With LAK on r²SCAN geometries, we obtain for an In atom (neighbours O at 2.04, 2.09, 2.11, 2.26 and 2.28 Å; nearest metal Zn at 3.05 Å; 4.78 Å from the defect) at an O vacancy holding two H (charge +1; as two H on metals; the missing O was bonded to 4 Zn; nearest metals Zn at 1.8 Å, Zn at 1.9 Å, Zn at 2.3 Å, Zn at 2.4 Å and Zn at 3.1 Å) in amorphous In-Zn oxide (In:Zn = 1:5) (remark: a learned potential made the glass; the structure isn't a minimum in HSE06; this form is never the stable one in HSE06) a net s spin on the atom (in its PAW sphere) of -0.001 electrons, a net p spin on the atom (in its PAW sphere) of -0.001 electrons and a net d spin on the atom (in its PAW sphere) of 0.001 electrons.
Calculations on the gas-phase reaction Ru(MeCp)(dmpd) + NH3 → Ru(MeCp)(NH2) + Hdmpd (dmpd: 2,4-dimethylpentadienyl) with PBE0-D3(BJ) (remark: not checked against measurements) yield a reaction enthalpy at 298 K of 213.7 kJ/mol and a reaction entropy at 298 K and 1 bar of 71 J/(mol K).
Calculations on the reaction COOH* → CO2* + H* on Si-terminated tetragonal MoSi2(112) with harmonic transition-state theory on r²SCAN+rVV10//rev-vdW-DF2 (remark: the same calculation in rev-vdW-DF2 missed its lab check on barriers) yield a log10 of the forward rate constant in s⁻¹ (200 °C) of 12.0, a log10 of the forward rate constant in s⁻¹ (300 °C) of 12.2, a log10 of the forward rate constant in s⁻¹ (400 °C) of 12.4 and a log10 of the backward rate constant in s⁻¹ (300 °C, per site at unit coverages) of 4.2.
With RPBE, we obtain for atomic O adsorbed on bare Nb(110) (coverage 0.81 per nm²) a shortest bond from adsorbate O to surface Nb of 2.05 Å.
Calculations on SiHOC(CH3)(CHC(CH3)(O))* on Ni(111) with rev-vdW-DF2 yield a net Bader charge on the adsorbate of -0.18 e, a work function change on adsorption (one adsorbate per 0.85 nm²) of -0.83 eV and a highest harmonic wavenumber of the adsorbate of 3089 cm-1.
With ωB97M-V/SMD//B3LYP-D4, we obtain for the second transition state in the aqueous oxidation of the Si-Si bond of SiH3-SiH3 (a cluster model of silicon) by H2O2 with F⁻ (3 further explicit waters, etchant at 1 mol/L, its parts already together, multistep oxidation; at this point: Si-O forms, Si-Si breaks, O-O breaks and H transfer) a Si-Si Wiberg bond order (bond to the leaving group) of 0.74, an intrinsic atomic orbital charge on the central Si of 0.65 e and an intrinsic atomic orbital charge on the leaving Si of 0.32 e.
With optB88-vdW//r²SCAN+rVV10, we obtain for 1,2-ethanedithiol adsorbed on methyl-terminated amorphous SiO2 with residual OH (2.8 Si-CH3 and 1.4 OH per nm²), a model of SiOCH (surface cell area 1.45 nm²) (remark: not checked against measurements; one patch of a glass that a learned potential made; the slab may have a lower form) a molecular adsorption energy (negative if bound) of -0.99 eV.
Calculations on a Zn atom (bonded to 4 O; 3.04 Å from the defect) at an O vacancy holding one H (charge -1; as H on metal; the missing O was bonded to 2 In and 1 Ga; nearest metals Ga at 2.0 Å, In at 2.6 Å, In at 2.9 Å, Ga at 2.9 Å and Zn at 3.3 Å) in amorphous InGaZnO4 of low density (5.53 g/cm³) with LAK on r²SCAN geometries (remark: such values missed their lab check; a learned potential made the glass; metals trap two of the electrons, and in HSE06 such forms are almost never as stable as charge +1) yield a quadrupole coupling C_Q of ⁶⁷Zn of 21.7 MHz.
Calculations on the gas-phase reaction CH2CCHC(CH2)OH → CH2C(OH)CHCCH + H with CCSD(T)//PBE0-D3(BJ) (remark: not checked against measurements) yield a reaction enthalpy at 298 K of 348.4 kJ/mol.
With LDA on r²SCAN+rVV10 geometries, we obtain for a free-standing (001) film of 12 cation layers cut from tetragonal (P42/nmc) HfO2 (indexed on a 3.6 × 3.6 × 5.2 Å cell, bare) (remark: not checked against measurements) a surface energy (mean of both faces) of 1.8 J/m², an energy relative to the bulk monoclinic (P21/c) phase of 346.7 meV per cation, an energy of the crystal that it was cut from relative to the bulk monoclinic (P21/c) phase of 114.6 meV per cation and a magnitude of the difference between its faces' vacuum levels of 0.00 eV.
Calculations on an O atom (bonded to 1 In and 3 Ga; 3.86 Å from the defect) at interstitial H (charge -1; as H on metal; nearest metals Zn at 1.7 Å, Ga at 1.9 Å, Ga at 2.5 Å, Ga at 2.8 Å and Zn at 3.1 Å) in amorphous 1:2:1 indium-gallium-zinc oxide with LAK on r²SCAN geometries (remark: such values missed their lab check; a learned potential made the glass; usually not the lowest form at this charge; includes a lasting rearrangement of the glass) yield a quadrupole coupling C_Q of ¹⁷O of 2.75 MHz.
Calculations on the gas-phase reaction SiH2Br2 → SiHBr + HBr with ωB97M-V (remark: this method missed its lab check on main-group barriers) yield an activation enthalpy at 298 K (one step) of 270.9 kJ/mol and an activation entropy at 298 K and 1 bar (one step) of 19 J/(mol K).
Calculations on hexafluorobutadiene adsorbed on hydroxylated hexagonal La2O3(0001), with 10.0 OH per nm² (molecular adsorbate, areal density 0.83 nm⁻²) with rev-vdW-DF2//r²SCAN+rVV10 (remark: not checked against measurements; one of several forms of this termination; the surface is metastable, as it has a lower form; a bond of the surface opens) yield an adsorption energy (negative if bound) of -1.41 eV.
Calculations on the reaction CCCCC* → CCCC* + C* on Si-terminated Mo3Si(110) with rev-vdW-DF2 (remark: this method missed its lab check; the barrier may be far too high, as the path may not begin at the reactant's lowest pose) yield an activation barrier from the adsorbed reactant of 1.39 eV.
With DFT-PBEsol, we obtain for KTaO3 in its perovskite form ((001) film at +1% biaxial strain, space group Amm2) (remark: not checked against measurements) a strain energy relative to the stress-free cell of 16.2 meV per formula unit and a mean in-plane stress (positive if tensile) of 3.5 GPa.
Calculations on a Ga atom (bonded to 4 O; 2.66 Å from the defect) at an O vacancy holding one H (charge +1; as H on metal; the missing O was bonded to 1 In and 2 Ga; nearest metals Ga at 1.7 Å, In at 2.2 Å, Ga at 2.4 Å, Ga at 2.7 Å and Ga at 3.5 Å) in a-InGaO (In:Ga = 3:1) with DFT-r2SCAN (remark: such values missed their lab check; a learned potential made the glass) yield a quadrupole coupling C_Q of ⁷¹Ga of -8.7 MHz and a field-gradient asymmetry η of 0.71.
With DFT-HSE06, we obtain for wurtzite AlN with Ca on 8.33% of the cation sites and O on 8.33% of the anion sites (fully relaxed Al44Ca4N44O4 supercell, one special quasi-random structure) a static permittivity perpendicular to c (at fixed strain) of 7.92 and a static permittivity along c (at fixed strain) of 9.75.
Calculations on a C atom (in C4H10N; bonded to 3 H and C; one of 2 alike) of reacted SiH3(NEt2) (split into SiH3 (on Si) and C4H10N (on Si)) on unpassivated silicon (100) in the p(2×2) tilted-dimer structure (surface coverage 0.85 nm⁻²) with HSE06 ΔSCF on r²SCAN+rVV10 geometries (remark: not checked against measurements; other products may be lower) yield a core-level C 1s binding-energy shift (relative to C bonded to 3 H and C in gaseous SiH3(NEt2)) of -0.88 eV.
With rev-vdW-DF2, we obtain for the splitting of the adsorbed acetylacetonate complex CuO(acac) into surface-bound Cu(acac) and O species on Cu(111) (acac: acetylacetonate) (remark: the saddle has no imaginary mode on a rigid slab) a Cu-O distance in the transition state (breaking bond) of 2.77 Å, a net Bader charge on the adsorbate in the transition state of -1.00 e and a zero-point correction to the forward barrier of -0.01 eV.
With DFT-r2SCAN, we obtain for an interstitial nickel atom (Ni_i) in cassiterite (SnO2) (remark: a lower state may be missing) a unpaired electrons (charge +3) of 1, a unpaired electrons (charge +2) of 2, a local moment on the Ni atom (charge +3, in its PAW sphere) of 0.83 μB and a local moment on the Ni atom (charge +2, in its PAW sphere) of 1.59 μB.
With rev-vdW-DF2 with HSE06 band edges, we obtain for Zr on In's site in wurtzite InN (P63mc) (with the pure elements as reservoirs) (remark: an unsure finite-size correction; not checked against measurements) a formation energy with Fermi level in mid gap of -4.71 eV and a most stable charge with Fermi level in mid gap of 1 e.
With rev-vdW-DF2//r²SCAN+rVV10, we obtain for the reaction Ru(tmm)(CO)3 → Ru(tmm)(CO)2* + CO* (Ru(tmm)(CO)3 = tricarbonyl(trimethylenemethane)ruthenium) at a full inhibitor layer of trimethoxy(propyl)silane (bound by Si(nPr)(OMe)3 → SiC5H13O2* + CH3O*; 1.3 per nm²) on bare C54-TiSi2(001) (1.57 nm² cell) (remark: not checked against measurements; the inhibitors move aside, over an unknown barrier; the slab has a lower form; the top may be a constrained point on the way into the layer) a transition-state energy (relative to the separated reactants) of -0.33 eV and a shift of the transition-state energy by the inhibitor (inhibited less uninhibited surface, each at its best site) of 1.93 eV.
With harmonic transition-state theory on RPBE//rev-vdW-DF2, we obtain for the reaction Ru(CH2CHCH2)* + O* → Ru* + CH2CHCH2O* on Ru(0001) (remark: the saddle is only one stage's, and another may be higher; DFT didn't follow the whole path) a log10 of the forward rate constant in s⁻¹ (200 °C, per site at unit coverages) of -12.9, a log10 of the forward rate constant in s⁻¹ (300 °C, per site at unit coverages) of -8.5, a log10 of the forward rate constant in s⁻¹ (400 °C, per site at unit coverages) of -5.4 and a log10 of the backward rate constant in s⁻¹ (300 °C, per site at unit coverages) of 4.6.
Calculations on the gas-phase dissociative ionization e⁻ + HfMe → Hf + CH3⁺ + 2 e⁻ with CCSD(T)//ωB97X-D3(BJ) (remark: not checked against measurements; an atom's spin-orbit lowering may be too small) yield a thermochemical threshold energy at 0 K of 12.77 eV.